First-principles data

DFT-r2SCAN predicts that Hf2V3Fe in P63/mmc has a field gradient Vzz (Hf) of 0.96 ×10²¹ V/m², a field gradient's asymmetry (Hf) of 0.15, a quadrupole coupling size (Hf) of 78.2 MHz, a highest NQR line (Hf) of 16.7 MHz, a field gradient Vzz (V) of 1.27 ×10²¹ V/m² and a field gradient's asymmetry (V) of 0.27.
DFT-r2SCAN gives Al2Ru3La5 in I2_13 an absorption of a small sphere in water (400 to 700 nm) of 12 μm²/μm³ and an absorption of a small sphere in water (700 to 1350 nm) of 4.1 μm²/μm³.
DFT-r2SCAN gives KTlGa2Cl8 in R-3 a r2SCAN gap without the coupling of 5.36 eV.
r²SCAN+rVV10 predicts that PdAgCl6 in C2/c has an energy above hull of 0.0 meV/atom, a cohesive energy of 2.52 eV/atom and a density of 3.73 g/cm³.
DFT-r2SCAN predicts that Ba4Tc3O10 in I4/mmm has a computed band gap of 1.4 eV.
r²SCAN+U+rVV10 predicts that FeCu2Cl6 in Ima2 has a field gradient Vzz (Fe) of 3.53 ×10²¹ V/m² and a field gradient's asymmetry (Fe) of 0.04.
DFT-r2SCAN gives LaPdCuSi2 in I-4m2 a mean Bader charge (La) of 1.55 e, a mean Bader charge (Pd) of -0.87 e, a mean Bader charge (Cu) of -0.18 e and a mean Bader charge (Si) of -0.25 e.
DFT-r2SCAN predicts that CrTlAsO6 in C2 has a computed band gap of 0.3 eV.
DFT-r2SCAN gives TaInSe2 in P-6m2 a plasma frequency of 3.59 eV, a rms Fermi velocity of 5.56 ×10⁵ m/s, a resistivity times mean free path of 23.0 ×10⁻¹⁶ Ω m², a lowest plasma frequency of 2.96 eV, a highest plasma frequency of 3.87 eV and a resistivity times mean free path along best axis of 19.7 ×10⁻¹⁶ Ω m².
DFT-r2SCAN gives Sr4Zn6F19 in I23 a permittivity at 633 nm (ε1) of 1.2 and a permittivity at 633 nm (ε2) of 0.13.
r²SCAN shifted to the HSE06 gap + SOC predicts that CaN2I2 in C2/m has a refractive index at 589 nm (at 6° from c) of 1.76, a refractive index at 589 nm (along b) of 1.80 and a refractive index at 589 nm (nearly perpendicular to the bc plane) of 1.85.
r²SCAN+rVV10 gives K5Pa3Se8 in R-3m a volume of 31 Å³ per atom.
DFT-r2SCAN gives Hf3Zr3IrBi2 in P-62m an electrons per atom (filled shells, Hf 5d) of 3.0, a band centre from the Fermi level (filled shells, Hf 5d) of -2.05 eV, an electrons per atom (filled shells, Zr 4d) of 3.2, a band centre from the Fermi level (filled shells, Zr 4d) of -1.73 eV, an electrons per atom (filled shells, Ir 5d) of 7.8 and a band centre from the Fermi level (filled shells, Ir 5d) of -3.50 eV.
DFT-r2SCAN gives Cu2Gd in Imma a largest spin moment within a sphere of 7.12 μB.
DFT-r2SCAN gives SrSc4Pd5 in P4/mmm a resistivity times mean free path along worst axis of 31.8 ×10⁻¹⁶ Ω m².
DFT-r2SCAN predicts that Mg5Rh4Ag in P4/mmm has a resistivity times mean free path along worst axis of 16.5 ×10⁻¹⁶ Ω m².
DFT-r2SCAN predicts that VBiAgO5 in C2/c has a wavelength (dip in reflectance) of 610 nm and a reflectance (dip in reflectance) of 14 %.
DFT-r2SCAN gives NpAlLaO6 in P-31c a formation energy of -3.3 eV per atom.
DFT-r2SCAN predicts that Hf4ScN4 in I4/m has an absorption of a small sphere in water (400 to 700 nm) of 23 μm²/μm³ and an absorption of a small sphere in water (700 to 1350 nm) of 5.5 μm²/μm³.
r²SCAN+U predicts that PuAg2NaCl6 in R-3 has a band centre from the valence band top (filled shells, Cl 3p) of -2.99 eV.
DFT-r2SCAN gives Al5Ir2Sr in Immm a reflectance (450 nm) of 45 %, a reflectance (550 nm) of 50 %, a reflectance (633 nm) of 62 % and a reflectance (650 nm) of 64 %.
DFT-r2SCAN predicts that GaIr2 in C2/m has a states at Fermi level with spin-orbit coupling of 0.59 per eV per atom.
DFT-r2SCAN predicts that HfV5Ga6 in Cmmm has a plasma frequency of 2.99 eV, a rms Fermi velocity of 3.58 ×10⁵ m/s, a resistivity times mean free path of 21.2 ×10⁻¹⁶ Ω m², a lowest plasma frequency of 2.23 eV, a highest plasma frequency of 3.82 eV and a resistivity times mean free path along best axis of 13.9 ×10⁻¹⁶ Ω m².
DFT-r2SCAN predicts that GaRh4Mg3 in P4/mmm has a states at the Fermi level per eV per atom of its element (Rh 4d) of 0.48, a states at the Fermi level per eV per atom of its element (Ga 4s) of 0.058 and a states at the Fermi level per eV per atom of its element (Ga 4p) of 0.30.
r²SCAN shifted to the HSE06 gap predicts that NH4ZrSnF7 in Pmna has an onset of direct absorption at 1 per μm of 5.43 eV, a computed onset above band gap of 0.21 eV, an onset of direct absorption at 10 per μm of 5.96 eV, a direct absorption at 589 nm of 0.00 per μm and an efficiency of an ideal solar cell 0.5 μm thick by direct absorption of 0.0 %.
r²SCAN shifted to the HSE06 gap gives Lu4Zr3O12 in P1 an onset of direct absorption at 1 per μm of 6.07 eV, a computed onset above band gap of 0.11 eV, an onset of direct absorption at 10 per μm of 6.14 eV, a direct absorption at 589 nm of 0.00 per μm and an efficiency of an ideal solar cell 0.5 μm thick by direct absorption of 0.0 %.
DFT-r2SCAN predicts that TaO2 in P2_1/c has a distance to the next valence band of 0.38 eV.
DFT-r2SCAN gives GaCuIrMn in F-43m a states at Fermi level with spin-orbit coupling of 0.29 per eV per atom.
r²SCAN + SOC gives VMgBr4 in P2/m a magnetic anisotropy constant of 0.030 MJ/m³ and a magnetic anisotropy energy of 0.030 meV per magnetic atom.
DFT-r2SCAN predicts that Mo2W6V3 in C2/m (remark: metallic, and in good metals electrons carry most of the heat) has a bulk over shear modulus of 2.34, a longitudinal sound speed of 5.51 km/s, a transverse sound speed of 2.88 km/s, a mean sound speed of 3.22 km/s, a Debye temperature of 387 K and a minimum lattice thermal conductivity of 1.0 W/(m K).
r²SCAN+rVV10 gives C4H6CaN6O8P2 in P2_1/c a bulk over shear modulus of 1.46, a longitudinal sound speed of 4.47 km/s, a transverse sound speed of 2.67 km/s, a mean sound speed of 2.96 km/s, a Debye temperature of 394 K and a minimum lattice thermal conductivity of 1.1 W/(m K).
r²SCAN+U+rVV10 predicts that RbMnSnBr5 in C2/c has an electron mass (at 11° from c) of 1.6 m_e, an electron mass (along b) of 1.8 m_e and an electron mass (at 11° from the normal to the bc plane) of 2.0 m_e.